hexagonal TaSi$_{2}$ in P6$_{2}$22, interstitial P (P$_\text{i}$) diffusion, P kicks out Si and occupies its site en route, parallel to [001], the direction of fastest transport, in 1 bar PH$_{3}$ + 1 bar H$_{2}$, dilute-solution approximation, ignoring compound precipitation; r²SCAN + harmonic transition-state theory (remark: not checked against measurements; one saddle of the network is mostly a move of host atoms, with an assumed prefactor); common logarithm of the permeability coefficient in atoms per metre per second at 100 °C: -43.0; common logarithm of the permeability coefficient in atoms per metre per second at 400 °C: -13.8; common logarithm of the permeability coefficient in atoms per metre per second at 800 °C: -0.1
ZrC in Fm-3m, O migration by the interstitial mechanism, at rest O takes a site of C and pushes that atom out, under 1 bar each of H2O and H2, as if the solution stayed dilute and no compound formed; r²SCAN + harmonic transition-state theory (remark: not checked against measurements; reaching this path from the most stable site may cost more); common logarithm of the permeability coefficient in atoms per metre per second at 100 °C: -23.8; common logarithm of the permeability coefficient in atoms per metre per second at 400 °C: -4.0; common logarithm of the permeability coefficient in atoms per metre per second at 800 °C: 5.3
Au in Fm-3m, N migration by the interstitial mechanism, under 1 bar of N2, as if the solution stayed dilute and no compound formed; r²SCAN + harmonic transition-state theory (remark: this method missed its lab check on diffusivities); common logarithm of the permeability coefficient in atoms per metre per second at 100 °C: -42.9; common logarithm of the permeability coefficient in atoms per metre per second at 400 °C: -15.6; common logarithm of the permeability coefficient in atoms per metre per second at 800 °C: -2.8
Pd in Fm-3m, I migration by the interstitial mechanism, under 1 bar of I2, as if the solution stayed dilute and no compound formed; RPBE + harmonic transition-state theory on rescaled r²SCAN geometries and vibrations (remark: not checked against measurements; run without spin, though r2SCAN would give the crystal moments; the small cell strains the interstitial, raising its energy; the small cell strains the saddle, raising its energy; one saddle of the network is mostly a move of host atoms, with an assumed prefactor); common logarithm of the permeability coefficient in atoms per metre per second at 100 °C: -44.7; common logarithm of the permeability coefficient in atoms per metre per second at 400 °C: -16.5; common logarithm of the permeability coefficient in atoms per metre per second at 800 °C: -3.4
hexagonal NbB$_{2}$ in P6/mmm, interstitial F (F$_\text{i}$) diffusion, fastest direction, in the (001) plane, at 1 bar F$_{2}$, assuming a dilute solution and no compound formation; PBEsol + harmonic transition-state theory on rescaled r²SCAN geometries and vibrations (remark: not checked against measurements; the real crystal is probably full of vacancies, unlike this ideal one); common logarithm of the permeability coefficient in atoms per metre per second at 100 °C: -37.2; common logarithm of the permeability coefficient in atoms per metre per second at 400 °C: -12.8; common logarithm of the permeability coefficient in atoms per metre per second at 800 °C: -1.5
Ta in Im-3m, N migration by the interstitial mechanism, under 1 bar of N2, as if the solution stayed dilute and no compound formed; r²SCAN + harmonic transition-state theory (remark: this method missed its lab check on diffusivities; beyond the dilute limit, so only a formal value); common logarithm of the permeability coefficient in atoms per metre per second at 100 °C: 37.4; common logarithm of the permeability coefficient in atoms per metre per second at 400 °C: 28.8; common logarithm of the permeability coefficient in atoms per metre per second at 800 °C: 24.9
cubic RhAl in Pm$\bar{3}$m, interstitial I (I$_\text{i}$) diffusion, p(HI) = p(H$_{2}$) = 1 bar, assuming a dilute solution and no compound formation; r²SCAN + harmonic transition-state theory (remark: not checked against measurements; the small cell strains the interstitial, raising its energy; the small cell strains the saddle, raising its energy); common logarithm of the permeability coefficient in atoms per metre per second at 100 °C: -164.0; common logarithm of the permeability coefficient in atoms per metre per second at 400 °C: -83.5; common logarithm of the permeability coefficient in atoms per metre per second at 800 °C: -46.0
Pt in Fm-3m, I migration by the interstitial mechanism, on the way I takes a site of Pt and pushes that atom out, under 1 bar of I2, as if the solution stayed dilute and no compound formed; PBEsol + harmonic transition-state theory on rescaled r²SCAN geometries and vibrations (remark: not checked against measurements; run without spin, though r2SCAN would give the crystal moments; the small cell strains the interstitial, raising its energy; the small cell strains the saddle, raising its energy; one saddle of the network is mostly a move of host atoms, with an assumed prefactor); common logarithm of the permeability coefficient in atoms per metre per second at 100 °C: -93.5; common logarithm of the permeability coefficient in atoms per metre per second at 400 °C: -43.6; common logarithm of the permeability coefficient in atoms per metre per second at 800 °C: -20.5
cubic CoAl in Pm$\bar{3}$m, interstitial Br (Br$_\text{i}$) diffusion, exposed to Br$_{2}$ at 1 bar, extrapolated from infinite dilution, ignoring compound formation; PBEsol + harmonic transition-state theory on rescaled r²SCAN geometries and vibrations (remark: not checked against measurements; run without spin, though r2SCAN would give the crystal moments; the small cell strains the interstitial, raising its energy; the small cell strains the saddle, raising its energy); common logarithm of the permeability coefficient in atoms per metre per second at 100 °C: -114.5; common logarithm of the permeability coefficient in atoms per metre per second at 400 °C: -55.7; common logarithm of the permeability coefficient in atoms per metre per second at 800 °C: -28.4
HfN in Fm-3m, Cl migration by the interstitial mechanism, at rest Cl takes a site of N and pushes that atom out, under 1 bar each of HCl and H2, as if the solution stayed dilute and no compound formed; r²SCAN + harmonic transition-state theory (remark: not checked against measurements; the small cell strains the interstitial, raising its energy; the small cell strains the saddle, raising its energy); common logarithm of the permeability coefficient in atoms per metre per second at 100 °C: -123.1; common logarithm of the permeability coefficient in atoms per metre per second at 400 °C: -60.7; common logarithm of the permeability coefficient in atoms per metre per second at 800 °C: -31.6
IrO2 in P42/mnm, Ar migration by the interstitial mechanism, in the fastest direction, along [001], under 1 bar of Ar, as if the solution stayed dilute and no compound formed; RPBE + harmonic transition-state theory on rescaled r²SCAN geometries and vibrations (remark: not checked against measurements; the small cell strains the saddle, raising its energy); common logarithm of the permeability coefficient in atoms per metre per second at 100 °C: -114.7; common logarithm of the permeability coefficient in atoms per metre per second at 400 °C: -57.0; common logarithm of the permeability coefficient in atoms per metre per second at 800 °C: -30.2
NbN in P-6m2, Cl migration by the interstitial mechanism, at rest Cl takes a site of N and pushes that atom out, in the fastest direction, along [001], under 1 bar each of HCl and H2, as if the solution stayed dilute and no compound formed; r²SCAN+rVV10 + harmonic transition-state theory on rescaled r²SCAN geometries and vibrations (remark: not checked against measurements; the small cell strains the interstitial, raising its energy; the small cell strains the saddle, raising its energy; a lower path may have been missed; reaching this path from the most stable site may cost more); common logarithm of the permeability coefficient in atoms per metre per second at 100 °C: -152.3; common logarithm of the permeability coefficient in atoms per metre per second at 400 °C: -76.7; common logarithm of the permeability coefficient in atoms per metre per second at 800 °C: -41.6